DFT results

formula & symmetry & case & method & remark & result \\
\hline
TlTb$_5$Te$_4$ & No. 87 & gallium interstitial & r2SCAN+rVV10 & 4f moments left out & binding energy of one added Ga atom -2.42 eV; volume that one added Ga atom takes up 25.7 Å³; change of the cell's net moment with one Ga atom added 0.00 μB \\
Fe4AlSi3 & P4/mmm & interstitial Ga & r²SCAN & with one Fe atom pushed out of its site, with the framework broken & binding energy of one added Ga atom -7.81 eV \\
Ni$_8$Pd$_3$As$_4$ & No. 225 & gallium interstitial & r²SCAN & with the framework broken & binding energy of one added Ga atom -2.27 eV \\
Ni$_4$B$_3$ & No. 62 & gallium interstitial & r²SCAN & with one B atom pushed out of its site, with the framework broken & binding energy of one added Ga atom -2.31 eV \\
HfTi2C2 & R-3m & interstitial Ga & r²SCAN & - & binding energy of one added Ga atom -0.12 eV; volume that one added Ga atom takes up 16.5 Å³; change of the cell's net moment with one Ga atom added 2.21 μB \\
luzonite-type In$_3$GaAs$_4$ & No. 215 & gallium interstitial & r2SCAN+rVV10 & - & binding energy of one added Ga atom -2.40 eV; volume that one added Ga atom takes up 26.2 Å³; change of the cell's net moment with one Ga atom added 0.00 μB \\
c-Zr3N4 & I-43d & interstitial Ga & r²SCAN & may include the filling of a band & binding energy of one added Ga atom -7.74 eV \\
Zr$_3$O & No. 167 & gallium interstitial & r²SCAN & - & binding energy of one added Ga atom -2.15 eV; volume that one added Ga atom takes up 19.9 Å³; change of the cell's net moment with one Ga atom added 0.00 μB \\
rock-salt cadmium sulfide & - & gallium interstitial & r²SCAN & may include the filling of a band, with the framework broken & binding energy of one added Ga atom -1.64 eV \\
Zr5Ga2C3 & R-3m & interstitial Ga & r²SCAN & with the framework broken & binding energy of one added Ga atom 1.06 eV \\
columbite-type magnesium metavanadate & - & gallium interstitial & r²SCAN & - & binding energy of one added Ga atom 0.83 eV; volume that one added Ga atom takes up 14.4 Å³; change of the cell's net moment with one Ga atom added 3 μB \\
Cd2TeSe & P-4m2 & interstitial Ga & r2SCAN+rVV10 & - & binding energy of one added Ga atom -1.91 eV; volume that one added Ga atom takes up 23.7 Å³; change of the cell's net moment with one Ga atom added 0.00 μB \\
Pt$_5$Ge & No. 12 & gallium interstitial & r²SCAN & with one Ge atom pushed out of its site, with the framework broken & binding energy of one added Ga atom -0.50 eV \\
Cd5ZnO6 & C2/m & interstitial Ga & r²SCAN & sensitive to the k-mesh, may include the filling of a band, with the framework broken & binding energy of one added Ga atom -1.88 eV \\
Zr$_3$Ta$_2$C$_5$ & No. 166 & gallium interstitial & r²SCAN & with one C atom pushed out of its site, with the framework broken & binding energy of one added Ga atom -6.48 eV \\
Ga$_2$SiTe & No. 122 & gallium interstitial & r2SCAN+rVV10 & may include the filling of a band & binding energy of one added Ga atom -2.44 eV \\
Lu2ZrO5 & Cmcm & interstitial Ga & r²SCAN & - & binding energy of one added Ga atom -2.92 eV; volume that one added Ga atom takes up 5.7 Å³; change of the cell's net moment with one Ga atom added 1 μB \\
GaTi4N3 & P63/mmc & interstitial Ga & r²SCAN & - & binding energy of one added Ga atom -1.94 eV; volume that one added Ga atom takes up 11.8 Å³; change of the cell's net moment with one Ga atom added 0.00 μB \\